We ran RPBE//rev-vdW-DF2 on CH3CH2OH(a) → CH3CHOH(a) + H(a) on the Ir(111) facet (remark: not checked against measurements) and found that its surface reaction energy ΔE, each adsorbate in its own cell is 0.00 eV. We ran PBE0-D3(BJ)//ωB97X-D3(BJ) on gaseous IrCp(CO)(N2) (name: carbonyl(cyclopentadienyl)(dinitrogen)iridium) (remark: not checked against measurements) and found that its vertical ionization energy is 7.23 eV, its IE_ad is 7.09 eV, its adiabatic electron affinity (anion is a weakly bound complex of fragments) is 0.13 eV and its vertical detachment energy (VDE) of the anion as a loosely bound fragment complex is 1.78 eV. When an Ar interstitial in cubic indium phosphide (space group F-43m) is calculated with r²SCAN+rVV10, the QTAIM charge of the Ar atom with the defect in the 0 charge state is -0.14 e. We ran DD-PBE0 on HSE06 geometries on the complex formed by a substitutional Sn impurity at the In site and a Zn-on-Ga antisite defect in InGaZnO4 (IGZO) (space group P2/m) (Ga and Zn ordered in rows, charge +1, spin 1/2, on the In site with 6 O at a mean 2.19 Å, about Cs symmetry, nucleus: Zn with 4 O at 1.97 Å, part of the defect, 2.52 Å from the atom with the most spin) (remark: the isotropic part lacks core polarization) and found that its isotropic hyperfine coupling constant of ⁶⁷Zn is -19.0 MHz and its axial component (A∥ − A_iso)/2 of the ⁶⁷Zn hyperfine tensor is 2.04 MHz. We ran r2SCAN meta-GGA on Al substituting for Sc at the coincidence interface of Al3Sc(111) with Si-terminated 3C-SiC(111) (4:13 surface-cell coincidence at 13.9° rotation, SiC strained by 4.1% and 4.1%, one antisite atom per 1.16 nm²) (remark: this method missed its lab check; an idealized interface, with no sites tried inside the SiC; the conductor would break within itself first) and found that its Rice–Wang change in the work of separation per antisite atom on the Al3Sc fracture surface (negative if embrittling) is 0.38 eV and its change in the ideal work of separation per unit area, antisite on the Al3Sc fracture surface is 0.05 J/m². We ran B2GP-PLYP-D3(BJ)//ωB97X-D3(BJ) on the gas-phase dissociative ionization e⁻ + Si(OH)3(OEt) → Si(OH)3⁺ + OEt + 2 e⁻ (remark: not checked against measurements; a structure keeps a stray imaginary mode) and found that its thermochemical threshold at 0 K is 11.97 eV. We ran r²SCAN+rVV10 on the reaction Si-N + H2 → Si-H + H-N of one molecule with one Si-N bond in amorphous SiOCN with 11% H (modelled as Si40O40N18C10H14) (at one 1.73 Å bond picked for a low transition state, with the attacked Si bonded to 2 O, 1 N and 1 C, and the leaving N to 3 Si at angles of 107° and 135° to the bond) (remark: this method missed its lab check on reaction energies; the glass is a bond-switching model; the attacked bond doesn't fully break) and found that its ΔG of reaction at 25 °C, 1 bar per gas is 2.06 eV, its ΔG of reaction at 400 °C, 1 bar per gas is 2.56 eV and its ΔG of reaction at 900 °C, 1 bar per gas is 3.24 eV. When the reaction Al(Me2amd)3* → Al vacancy + Al(Me2amd)3(g) (Me2amd = N,N'-dimethylacetamidinate) at a top Al atom (originally bonded to 2 O and 2 F) on amorphous Al2O3 with 7.2 F per nm² (1.11 nm² cell) is calculated with RPBE//r²SCAN+rVV10 (remark: not checked against measurements; crowded by its periodic images; one patch of a glass that a learned potential made; the surface is metastable, as it has a lower form), the energy change on desorption of the etch product is -0.20 eV. When the reaction O-H* + O-BCl2* → (O)2BCl* + HCl (later ligand exchange; following O-H* + BCl3 → O-BCl2* + HCl; the grafted B is bonded to one O and one OH of the surface) on a-SiO2 surface, OH coverage 4.1 nm⁻² (periodic surface cell, 1.45 nm²) is calculated with transition-state theory on ωB97M-V//r²SCAN+rVV10 (remark: r2SCAN+rVV10 missed its lab check on barriers; one patch of a glass that a learned potential made), the common logarithm of the reaction rate constant over the barrier (s⁻¹) at T = 100 °C is 5.0, the common logarithm of the reaction rate constant over the barrier (s⁻¹) at T = 200 °C is 6.7, the common logarithm of the reaction rate constant over the barrier (s⁻¹) at T = 300 °C is 7.7 and the common logarithm of the reaction rate constant over the barrier (s⁻¹) at T = 400 °C is 8.5. When ZrCp(NMe2)3 adsorbed on chlorinated monoclinic HfO2(-111), with 2.3 terminal Cl and 6.9 bridging Cl per nm² (undissociated, 0.76 molecules/nm²) is calculated with r²SCAN+rVV10, the net charge of the adsorbed species by Bader partitioning is 0.03 e and the ΔE_vac on adsorption is -0.18 eV. When the reaction GaCl3(g) → GaCl2* + Cl* (dissociative adsorption; GaCl2 goes to the Ga atom and Cl to the N atom) at two bonded surface atoms (bare Ga and bare N) on clean GaN(11-20) (1.14 nm² cell) is calculated with transition-state theory on rev-vdW-DF2//r²SCAN+rVV10 (remark: r2SCAN+rVV10 missed its lab check on barriers; a lower path may exist; its electronic state is in doubt), the log10 of the number of barrier crossings per second per free site from the gas at 1 Torr, 900 °C is 0.4, the log10 of the number of barrier crossings per second per free site from the gas at 1 Torr, 1100 °C is 0.6, the log10 of the rate coefficient in s⁻¹ for crossing the barrier out of the adsorbed state at 700 °C is -1.5, the log10 of the rate coefficient in s⁻¹ for crossing the barrier out of the adsorbed state at 900 °C is 1.1 and the log10 of the rate coefficient in s⁻¹ for crossing the barrier out of the adsorbed state at 1100 °C is 2.9. We ran one-shot HSE06 on r²SCAN+rVV10 orbitals and geometries on a free-standing (110) film of 6 cation layers cut from tetragonal (P42/nmc) Hf0.5Zr0.5O2 (indexed on a 3.6 × 3.6 × 5.2 Å cell, Hf and Zr in alternate planes, 1×2 cell, bare, held to its symmetry) (remark: this method missed its lab check; keeps its phase only while its symmetry is held; the k-mesh can miss a band edge) and found that its ionization energy from the bulk VBM averaged over both surfaces is 9.21 eV. When (111)-oriented polar orthorhombic ZrO2 (space group Pca2_1) between short-circuited (0001)-oriented titanium electrodes (6 cation planes thick, hcp Ti strained to fit the film, single domain, polarization counted from cubic fluorite) is calculated with LDA on r²SCAN+rVV10 geometries (remark: not checked against measurements; the electrode is strained by up to 7.4%; an electrode reconstructed; an interface reacted), the out-of-plane internal field E_int in the film (positive if parallel to the polarization) is 0.5 MV/cm. We ran optB88-vdW//rev-vdW-DF2 on the reaction CH3CH2CHC* → CH3CHCHC* + H* on W(110) (remark: the same calculation in rev-vdW-DF2 missed its lab check) and found that its activation energy from the adsorbed reactant is 0.39 eV. When solid Sn(tBu)Cl3 (molecular crystal in the P21/m structure, primitive cell of 2 formula units) is calculated with r²SCAN-D4//rev-vdW-DF2 (remark: the same calculation in rev-vdW-DF2 missed its lab check on differences between like compounds), the static sublimation energy without vibrational contributions is 76.6 kJ mol⁻¹, the Δ_subH at 298 K is 72.2 kJ mol⁻¹ and the D4 vdW part of the vibrationless sublimation energy is 42.0 kJ mol⁻¹. We ran r²SCAN+rVV10 on Hf0.5Zr0.5O2:Mg (Pca2₁, 3.12% cation-site substitution, 1.56% of O sites vacant for charge balance) ((111) film, equibiaxial strain 0%, one SQS realization (Zr16Hf15MgO63), lowest unconstrained path found for polarization switching in 32 f.u.) (remark: not checked against measurements; its saddle is one of uniform reversal) and found that its energy barrier to polarisation reversal, ΔEb is 45.3 meV per formula unit. When Ti-doped stepped Ru(10-15) (one dopant atom on the Ru site 0.8 Å below the surface) is calculated with r²SCAN+rVV10 on rescaled rev-vdW-DF2 geometries (remark: the same calculation in rev-vdW-DF2 missed its lab check on pure metals), the E_sub (Ti replacing Ru, solid Ti and Ru as references) is -1.74 eV and the energy of segregation from the corresponding site 3.9 Å deep to this site (negative if favorable) is -0.44 eV. When the gas-phase reaction CH3C(O)CHCCH2 → CH3CO + CH2CCH is calculated with optB88-vdW//PBE0-D3(BJ) (remark: not checked against measurements), the enthalpy change for the reaction at 298 K is 308.6 kJ mol⁻¹. When the aqueous [In(NH3)3(H2O)3]³⁺ ion (six-coordinate octahedral, total spin 0) is calculated with ωB97M-V/SMD//B3LYP-D4 with no outer waters, the orbital energy of the HOMO is -12.199 eV, the energy of the lowest unoccupied molecular orbital (which may be diffuse) is -0.064 eV, the solvation energy from a continuum solvent model is -1852.5 kJ mol⁻¹ and the μ (center-of-mass origin) is 3.21 D. When an O atom (bonded to 1 In, 1 Ga and 2 Zn at 1.85 to 2.15 Å) in a-InGaZnO (In:Ga:Zn = 2:1:2) (quenched sample no. 4, free of defects) is calculated with HSE06 on r²SCAN geometries (remark: such values missed their lab check; a learned potential made the glass), the NQCC C_Q for ¹⁷O is -3.11 MHz. When a H interstitial in Al3Sc (scandium trialuminide) (space group Pm-3m) is calculated with LAK + defect scattering theory (remark: not checked against measurements; another form has nearly the same energy), the specific residual resistivity (dilute limit) is 2.21 μΩ cm per at.%. We ran optB88-vdW//rev-vdW-DF2 on Si2H6(ads) → SiH3SiH2(ads) + H(ads) on CoSi(100) with mixed Co/Si termination (remark: not checked against measurements) and found that its surface reaction energy ΔE, each adsorbate in its own cell is -0.39 eV. We ran r²SCAN ΔSCF on r²SCAN+rVV10 geometries on a Cl atom (bonded to Ge of the surface) of reacted BCl3 (split into BCl2 (on Ge) and Cl (on Ge)) on p(2×2) asymmetric-dimer reconstruction of clean Ge(100) (areal coverage of 0.78 per square nanometer) (remark: its lab check passed, but had no case like this; other products may be lower) and found that its BE(Cl 2p3/2) relative to E_vac of the surface prior to adsorption (single-line experimental calibration) is 203.08 eV. When gaseous CH2FCl (name: chlorofluoromethane) is calculated with r²SCAN-D4//ωB97X-D3(BJ) (remark: not checked against measurements), the adiabatic electron affinity (anion is a weakly bound complex of fragments) is 0.44 eV. We ran transition-state theory on r²SCAN+rVV10 on the reaction SiH3Cl(g) → SiH2Cl* + H* (dissociative adsorption) at two neighbouring atoms of a step's edge (bare Si and bare Si) on otherwise H-terminated Si(001)-(2×1) with nonrebonded SB steps (periodic surface cell, 4.73 nm²) (remark: this method missed its lab check on barriers; a spin crossing wasn't calculated; its electronic state is in doubt) and found that its log10 of the number of barrier crossings per second per free site from the gas at 1 Torr, 400 °C is 3.0, its log10 of the number of barrier crossings per second per free site from the gas at 1 Torr, 600 °C is 3.0, its log10 of the number of barrier crossings per second per free site from the gas at 1 Torr, 800 °C is 3.0, its log10 of the number of barrier crossings per second per free site from the gas at 1 Torr, 1000 °C is 3.1, its log10 of the rate coefficient in s⁻¹ for crossing the barrier out of the adsorbed state at 400 °C is 11.1 and its log10 of the rate coefficient in s⁻¹ for crossing the barrier out of the adsorbed state at 600 °C is 11.3. When the EI fragmentation RuH(CO) + e⁻ → [CO]⁺ + RuH + 2e⁻ (gas phase) is calculated with PBE0-D3(BJ)//ωB97X-D3(BJ) (remark: not checked against measurements), the thermochemical threshold at 0 K is 16.24 eV. When a substitutional Cr impurity at the Si site in 4H-silicon carbide (at the k site of Si, total magnetic moment 3 μ_B for q = -1 and 4 μ_B for q = -2) is calculated with HISS (remark: this method missed its lab check), the E(1−/2−) - E_VBM is 3.22 eV and the E_CBM - E(1−/2−) is 0.46 eV. As measured, SiC (4H, P63mc) has a defect level below the conduction band of 0.15 eV (for Cr, double acceptor, (-/2-) charge transition, hexagonal site, 51Cr implanted, DLTS). We ran LC-ωPBE-D3(BJ)/SMD//B3LYP-D4 with no outer waters on the aqueous equilibrium [TiO(OH)4]²⁻ + HF ⇌ [TiOF(OH)3]²⁻ + H2O (remark: not checked against measurements, and ωB97M-V/SMD's mean absolute error on binding constants is 8.1 log units) and found that its log Keq at 25 °C is 13.6. When polar orthorhombic (space group No. 29) ZrO2 co-substituted with La (6.25% of cation sites) and Si (3.12% of cation sites) plus compensating O-site vacancies (1.56% of O sites) (fully relaxed, one Zr29La2SiO63 SQS, uniform switching through the tetragonal P4_2/nmc structure) is calculated with r2SCAN meta-GGA (remark: the same calculation in r2SCAN+rVV10 missed its lab check; probably an upper bound; real films switch at far lower fields), the Ec,int from the path's maximum slope, forward direction is 8.0 MV/cm and the Ec (intrinsic, max. path slope, backward) is 5.5 MV/cm. When the reaction SiH2N(C(CH3)(NCH3))(CH3)* → SiHN(C(CH3)(NCH3))(CH3)* + H* on Co(0001) is calculated with r²SCAN+rVV10//rev-vdW-DF2 (remark: the same calculation in rev-vdW-DF2 missed its lab check), the activation energy from the adsorbed reactant is 0.45 eV. When the breaking of the silicon–silicon bond in Si(GeH3)2(OH)-SiH3 (a molecular model of SiGe) by reaction with liquid water (extra explicit H2O: 3, medium: pure water, mechanism: direct with no adduct) is calculated with ωB97M-V/SMD//B3LYP-D4 (remark: this method missed its lab check), the Gibbs energy change ΔG for forming the prereaction complex from the separated reactants at 25 °C is 14.1 kJ mol⁻¹, the G_TS1 − ΣG(isolated reactants) at 25 °C (forming Si–O and breaking Si–Si with H transfer) is 104.8 kJ mol⁻¹, the ΔG(separated reactants → intermediate) at 25 °C, with the bond cleaved and a new substituent on the central atom is 94.3 kJ mol⁻¹, the Gibbs free energy of the second transition state (H transfer) relative to the separated reactants at 25 °C is 98.5 kJ mol⁻¹ and the free energy of the product complex with respect to the isolated reactants at 25 °C is -76.7 kJ mol⁻¹. We ran rev-vdW-DF2 on the Al(CH3)2Cl2* + Ir(CO)3* → Ir(CH3)(CO)3* + Al(CH3)Cl2* step on the (110) surface of IrAl with mixed Al/Ir termination (remark: further bonds break past the saddle) and found that its d(Al–C) at the transition state for the bond being cleaved is 1.98 Å, its C-Ir separation at the saddle point for the nascent bond is 2.89 Å, its transition-state imaginary-mode wavenumber with immobile slab atoms, sign dropped is 76 cm-1, its transition-state net Bader charge of the adsorbate is -1.40 e and its zero-point energy correction to the forward activation energy is -0.05 eV.